Formula & Theory & Remark & Result \\
\hline
amorphous Al–Hf–La–O (25 at.% Al, 7.3 at.% Hf, 6.2 at.% La and 61.5 at.% O) & r²SCAN+rVV10 & a learned potential made the glass & harmonic heat capacity (100 K) 0.165 J/(g K); harmonic heat capacity (150 K) 0.261 J/(g K); harmonic heat capacity (200 K) 0.342 J/(g K); harmonic heat capacity (250 K) 0.406 J/(g K); harmonic heat capacity (300 K) 0.455 J/(g K); harmonic heat capacity (400 K) 0.521 J/(g K) \\
amorphous In–Si–O (27.7 at.% In, 10.2 at.% Si and 62 at.% O) & r²SCAN+rVV10 & a learned potential made the glass; this method failed its lab check; its conductivities tend to be low & Allen-Feldman thermal conductivity (100 K) 0.394 W/(m K); Allen-Feldman thermal conductivity (150 K) 0.507 W/(m K); Allen-Feldman thermal conductivity (200 K) 0.582 W/(m K); Allen-Feldman thermal conductivity (250 K) 0.633 W/(m K); Allen-Feldman thermal conductivity (400 K) 0.715 W/(m K); Allen-Feldman thermal conductivity (500 K) 0.741 W/(m K) \\